Simulation summary

HSE06-D3(BJ)//r²SCAN+rVV10 predicts that the reaction AlBr3* → Al vacancy + AlBr3(g) at a top Al atom (originally bonded to 6 F) on 6-fold site of α-AlF3(01-12) (1.92 nm² slab cell) (remark: not checked against measurements; a state may be metastable) has an energy required for desorption of the etch product of 3.16 eV.

RPBE//rev-vdW-DF2 gives the reaction Hf(N(CH3)2)3Cp(g) + SiH3N(CH3)2(g) → HfSi(s) + CH3NCH2(g) + 4 C2H4(g) + 3 HCN(g) + 4 H2(g) (remark: this method missed its lab check, putting depositions too far uphill) a ΔEel for the reaction of 7.53 eV, a reaction free energy at 200 °C with each gas at 1 bar of -0.49 eV, a reaction free energy at 300 °C with each gas at 1 bar of -1.92 eV and a reaction free energy at 400 °C with each gas at 1 bar of -3.35 eV.

HSE06 (relaxed in HSE06) gives an O vacancy with one H inside, in amorphous InAlO (cation ratio In:Al = 2:1) (averaged across sites) (remark: a learned potential made the glass; not checked against measurements) a lowest activation energy for one-step transfer of H from metal to oxygen forming OH, charge +1 of 1.10 eV.

PBEsol predicts that InAs (indium arsenide) [F-43m] (isotropic in-plane tensile strain, (111) orientation, out-of-plane lattice spacing optimized) has an average in-plane true stress at 0.8% biaxial strain of 0.89 GPa, an average in-plane true stress at 2% biaxial strain of 2.14 GPa, an average in-plane true stress at 4% biaxial strain of 4.00 GPa, an average in-plane true stress at 6% biaxial strain of 5.54 GPa, an average in-plane true stress at 8% biaxial strain of 6.77 GPa and an average in-plane true stress at 10% biaxial strain of 7.74 GPa.

HSE06 gives interstitial Ge near the interface of HfO2/SiO2 on Si0.75Ge0.25(001) strained to Si (0.3 Å into the Si0.75Ge0.25 from interface 4, the lower (001) face of Si0.75Ge0.25 against SiO2, bonded to 3 Ge + 2 Si at charge +2, bonded to 1 Ge + 1 H + 1 Si at charge -1) (remark: one site in one model; the defect moves or rebonds away from this site) a net spin moment of the cell at charge 0 of 0.00 Bohr magnetons, a d_min of the Ge atom (bond to Si, q = 0) of 2.296 Å and a Q(Ge) from IAO analysis, charge state 0 of -0.06 e.

a mean-field microkinetic model on rev-vdW-DF2 (worse than guessing on published processes) predicts that Cu growth on Cu(111) by thermal ALD with Cu(hfac)2 and H2 pulses, in that order (doses: 10 Pa for 2 s then 100 Pa for 10 s, with 5 s purges, hfac: hexafluoroacetylacetonate) (remark: this model missed its lab check; the precursor already loosens a ligand as it lands; the model has no sink for the precursor's carbon, so any that stays limits growth; no sign that the precursor is stable; the precursor may go on decomposing, so the real window may end far lower; the window has gaps) has an upper temperature limit of the ALD window (scanned from 50 to 400 °C) of 400 °C.

HSE06-D3(BJ)//r²SCAN+rVV10 with a CCSD(T) cluster correction predicts that the etch step (*N)SiF3 + HF(g) + H2O(g) → *NH + H2O(g) + SiF4(g) (HF breaking the last Si-N back bond, with H2O as the proton's relay; once the site has reacted with 2 HF) on β-Si3N4(0001) (OH: 6.0 nm⁻², NH: 6.0 nm⁻²) (A_cell = 1.50 nm²) (remark: r2SCAN+rVV10 missed its lab check on barriers; the reference surface relaxed to a lower form; the surface is metastable, as it has a lower form) has a TS energy relative to isolated reactants of 0.61 eV and a reverse barrier from the adsorbed products of 2.18 eV.

r²SCAN+rVV10 gives the etch step (*O)2SiCl2 + HCl(g) → (*O)SiCl3 + *OH (HCl breaking the Si-O back bond; once the site has reacted with 1 HCl) on (101)-oriented SiO2 in the alpha-cristobalite phase with 4.9 surface Cl atoms per nm² (A_cell = 1.63 nm²) a highest occupied orbital energy of the initial slab on the absolute vacuum scale of -8.29 eV, an E_LUMO (slab, before reaction, vs. vacuum) of -1.85 eV and a change in outward dipole moment per cell from the initial surface to the transition state of -0.13 e Å.

rev-vdW-DF2//r²SCAN+rVV10 predicts that the reaction HF(g) → F(surface) + 1/2 H2(g) on rearranged form of bare C54-TiSi2(001), after adsorbing 11.5 F per nm² (1.57 nm² cell) (remark: not checked against measurements; a rebuilt layer, which a real surface needn't reach) has a ΔEr averaged over coverage from 0 to this value of -1.45 eV.

r2SCAN gives interstitial Al at the Si-core 90° Lomer dislocation in SiC (silicon carbide) [F-43m] (Burgers vector 1/2⟨110⟩, line along ⟨110⟩, glide plane (001), core structure: 5/7 ring, one defect per 12.3 Å of line) (remark: this method missed its lab check in Si; the crystal between the cell's cores is strongly sheared) a defect–dislocation interaction energy at EF = Eg/2 above the VBM, attraction counted as positive, charge +1 at the core and +3 in bulk of 3.39 eV and a segregation energy to the dislocation for charge state +3, sign chosen so that positive means attraction of 3.20 eV.

LAK on r²SCAN geometries gives a Zn atom (bonded to 4 O; 3.84 Å from the defect) at interstitial H (charge -1; as H on metal; nearest metals Ga at 1.5 Å, Ga at 2.6 Å, Ga at 2.8 Å, Ga at 3.1 Å and Zn at 3.1 Å) in amorphous Ga-Zn-O with Ga:Zn = 2:1 (remark: such values missed their lab check; a learned potential made the glass; usually not the lowest form at this charge; includes a lasting rearrangement of the glass) a C_Q(⁶⁷Zn) of 22.1 MHz.

CCSD(T)//ωB97X-D3(BJ) predicts that the gas-phase dissociative ionization e⁻ + CrCpF → CrF + Cp⁺ + 2 e⁻ (remark: not checked against measurements) has a thermochemical threshold Eth(0 K) of 11.82 eV.

PBE0-D3(BJ) on r²SCAN+rVV10 geometries gives the reaction Zn-O + HCl → Zn-Cl + H-O of one molecule with one Zn-O bond in a-InGaZnO4 (one site picked for a low TS, d(Zn–O) = 2.05 Å, CN(attacked Zn) = 4 O, CN(leaving O) = 2 Ga + 2 Zn, angles to the bond at O = 99°, 113°, 126°) (remark: a learned potential made the glass; the molecule falls apart with no barrier) a calculated supercell band gap at Γ in the product state of 3.29 eV.

HSE06 on r²SCAN geometries gives an O atom (bonded to 3 In and 1 Ga; to 2 In and 1 Ga without the defect; 2.41 Å from the defect) at an O vacancy (charge +2; the missing O was bonded to 2 In and 2 Ga; nearest metals In at 1.8 Å, Ga at 2.1 Å, In at 2.2 Å, Ga at 2.6 Å and Ga at 3.4 Å) in amorphous In-Ga oxide (In:Ga = 2:1) (remark: such values missed their lab check; a learned potential made the glass; includes a lasting rearrangement of the glass) a C_Q (e²qQ/h) of ¹⁷O of 4.41 MHz.

r²SCAN+rVV10 gives an isolated slab with 6 metal-atom layers built from bulk P42/nmc Hf0.5Zr0.5O2 in the (001) orientation (orientation referred to a 3.6 Å × 3.6 Å × 5.2 Å cell, cation planes alternately Hf and Zr, 2 surface O per 26 Å² on each face replaced with 2 F apiece) (remark: not checked against measurements; it may have no barrier to the lower form; only metastable) an effective coordination number in cation layer 1 from the surface, averaged over both faces of 6.6.

ωB97M-V/SMD//B3LYP-D4 predicts that intermediate 1 for H3O⁺-assisted hydrolytic cleavage of the Si-N bond of SiF3-NHSiH3 (Si₃N₄ model cluster) in aqueous solution (6 further explicit waters, etchant at 1 mol/L, associative path; at this point: adduct) has a Si–N(leaving group) Wiberg bond index of 0.76, an intrinsic atomic orbital partial charge on the central silicon atom of 1.98 e, a leaving-nitrogen IAO charge of -1.18 e and a Wiberg bond index of the newly formed Si–O bond of 0.56.

DD-PBE0 gives F_O in amorphous In-Ga-Zn-O (In:Ga:Zn = 1:3:2) (Ga–O bond distances of 1.85, 1.87 and 1.89 Å at this oxygen site before the defect is introduced) (remark: a learned potential made the glass; not checked against measurements; one site in one model) an energy of the oxygen vacancy filling reaction with half a molecule of F2 (defect charge 0 unfilled and +1 filled, Fermi level at the conduction band minimum, negative if favoured) of -3.29 eV and an energy of the oxygen vacancy filling reaction with half a molecule of F2 (defect charge +2 unfilled and +1 filled, Fermi level at the conduction band minimum, negative if favoured) of -3.89 eV.

PBEsol ΔSCF on r²SCAN+rVV10 geometries predicts that a C atom (bonded to 3 H and C; one of 2 alike) of intact adsorbed AlMe2(OiPr) on clean GaN(10-10) (areal coverage of 1.01 per square nanometer) (remark: not checked against measurements; at best metastable, as a reacted form is lower) has a C 1s BE shift from gas-phase Al(CH3)2(OiPr) (reference atom: C bonded to 3 H and C) of -0.83 eV.

optB86b-vdW on r²SCAN geometries predicts that solute Mg atoms in TaN (tantalum nitride) [P-62m] (chemical potentials bounded by the elemental phases or spontaneous vacancy formation, competing compounds not considered) (remark: not checked against measurements; may not be converged with the cell's size; this route is in doubt) has an activation energy for interstitial diffusion at equilibrium under Ta-rich conditions, referenced to the most stable site of 9.64 eV and an activation energy for interstitial diffusion at equilibrium under N-rich conditions, referenced to the most stable site of 12.32 eV.

HSE06 on r²SCAN geometries predicts that an O atom (bonded to 4 Zn at 1.89 to 2.04 Å) in amorphous In-Ga-Zn oxide (In:Ga:Zn = 5:1:6) (defect-free, quenched sample 7) (remark: such values missed their lab check; a learned potential made the glass) has a C_Q (e²qQ/h) of ¹⁷O of 1.76 MHz.

r2SCAN predicts that an additional Br atom in a-Ti35Si22N43 (average over structural realizations) (remark: not checked against measurements; a saddle's energy may be too low, if the glass itself settled; leaves out a cell with no converged saddle; a learned potential made the glass) has a ZPE contribution to the permeation activation energy, referenced to Br2 molecules in the gas phase of 0.02 eV.

optB88-vdW//rev-vdW-DF2 predicts that SiBr2Cl2* dissociation to SiBrCl2* and Br* on Mo/Si-terminated t-MoSi2(110) (remark: the same calculation in rev-vdW-DF2 missed its lab check; the saddle has no imaginary mode on a rigid slab; the barrier may be too low, as DFT didn't follow the whole path) has an energy barrier for the surface reaction from the adsorbed initial state of 0.28 eV and an ETS relative to the gas-phase reactant of -2.03 eV.

r2SCAN predicts that Zr-doped wurtzite ZnO with Zr on 2.08% of cation sites and charge-compensating vacancies on 2.08% of cation sites (zero stress, one Zn46ZrO48 special quasirandom structure (SQS)) (remark: not checked against measurements) has an open-circuit LA velocity along c, vL^D of 6.18 km/s.

r2SCAN gives an H atom (neighbours Ga at 1.58 Å (which has 4 O), Ga at 2.11 Å (4 O); nearest O at 2.34 and 2.39 Å) at interstitial H (charge -1; as H on metal; nearest metals Ga at 1.6 Å, Ga at 2.1 Å, In at 2.9 Å, Ga at 3.0 Å and Ga at 3.0 Å) in amorphous In-Ga-O with In:Ga = 1:5 (remark: such values missed their lab check, which had only other elements; a learned potential made the glass; usually not the lowest form at this charge) a ²H quadrupole coupling constant C_Q of 0.072 MHz and a η (EFG) of 0.11.